Formula; Symmetry; Case; Method; Remark; Result; expt.
MnAu8Cu2; C2/m, monoclinic; -; HISS; -; theoretical band gap 0.00 eV; -
La3BiSe2; P-3m1; (10-10) surface, 11.4 Å film; r²SCAN+D3(BJ)-ATM; -; E_surf 1.12 J m⁻²; -
Ta5Mo4Pt; P4/mmm, tetragonal; (101) face, 6.3 Å thick film; HISS; -; theoretical band gap 0.00 eV; -
MnFe2Co8Ni; Cmm2, orthorhombic; (010) face, 15.7 Å thick film; HSE06; -; theoretical band gap 0.00 eV; -
MgYHgTl; F-43m, cubic; neutral Tl-on-Y antisite defect (TlY), 32-atom cell, chemical potentials of the pure elements; MACE-MPA-0+D3(BJ) (machine-learned potential); -; ΔEf 1.74 eV; -
MnFe2Ni9; Cmmm, orthorhombic; -; LDA (VWN); -; "density of states within about 0.4 eV of the Fermi energy 0.914 states/eV per atom; spin polarisation in the vicinity of the Fermi level -29.53 %; largest single-site spin moment (m_max) 3.160 μ_B"; -
Mn2Pd3; I4/mmm, tetragonal; -; PBEsol+DMFT; not the ground state; "maximum PM-phase persistent d-shell moment 4.035 μ_B; instantaneous d-shell moment (maximum over sites) 4.113 μ_B"; -
Pd3Te2; Ibam; (010) surface, 10.9 Å film; HSE06; -; work function Φ 4.78 eV; -
Hf3Si2; P4/mbm, tetragonal; Pd substitutional on Si (PdSi), doped with 6.25% palladium; PBEsol; -; density of states within about 0.4 eV of the Fermi energy 0.680 states/eV per atom; -
Cd2Hg2SSe3; R3m, rhombohedral; Br substitutional on Se (BrSe) (next to 3 Cd and 1 Hg), site fraction 1/12; r²SCAN; -; theoretical E_gap (HOMO-LUMO) 0.000 eV; -
NiCu2Sn4; R-3m; (10-11) surface, 10.8 Å film; r²SCAN+rVV10; -; E_surf 0.94 J m⁻²; -
Ca5Pd4Au; P4/mmm, tetragonal; -; PBEsol; without LO-TO splitting; highest phonon wavenumber at q = 0 (without LO–TO splitting) 242 cm^-1; -
LuPdSn; P31m; neutral Pd vacancy (next to 3 Lu and 6 Sn), 27-atom cell; HSE06; -; density of states within about 0.4 eV of the Fermi energy 0.335 states/eV per atom; -
Cs6TeSO8F2; F-43m, cubic; -; r²SCAN; -; electron effective mass m* 0.88 m0; -
gamma-MnO2; C2/m, monoclinic; (001) face, 15.0 Å thick film; LDA; not the ground state; ionization potential (IP) 6.97 eV; -
cubic KTaO3; -; -; SevenNet-l3i5+D3(BJ) (machine-learned potential); -; bulk modulus K 190 GPa; bulk modulus 230 GPa
Ti6ZnBi; P-6m2; -; r²SCAN; -; density of states within about 0.4 eV of the Fermi energy 1.089 states/eV per atom; -
ZrTiSn2S8; P2/m, monoclinic; -; SOGGA11; -; density of states within about 0.4 eV of the Fermi energy 0.145 states/eV per atom; -
NbFe2In; Fm-3m, cubic; -; HISS; doubtful: a missing or small moment may come from starting with too little spin, or none; theoretical lowest direct bandgap 2.316 eV; -
MoSn4S10; C2/m, monoclinic; 2D sheet, 2-layer slab; r²SCAN+rVV10; -; cleavage energy Ecl 0.27 J m⁻²; -
Ca2Ag3Au5P4; Pm, monoclinic; -; r²SCAN; doubtful: the cell and its end members may not have kept one structure; enthalpy of mixing ΔH_mix from the P42/mnm end members CaAg4P2 and CaAu4P2 -24.64 meV per atom; -
Ni2AuInSb; P3m1, trigonal; (11-20) face, 8.5 Å thick film; r²SCAN; -; "mean nearest-neighbor separation 2.573 Å; distance between the top and bottom atomic planes of the slab 6.697 Å; minimum interatomic distance 2.462 Å"; -
Ti5Ru8Al3; P2/m, monoclinic; neutral Ru-on-Ti antisite defect (RuTi) (next to 1 Al, 8 Ru and 5 Ti), simulation box of 32 atoms; SG4; -; density of states within about 0.4 eV of the Fermi energy 0.539 states/eV per atom; -
Ca2ZnGa4Al3; P-4m2, tetragonal; -; vdW-DF3-opt1; -; density of states within about 0.4 eV of the Fermi energy 0.228 states/eV per atom; -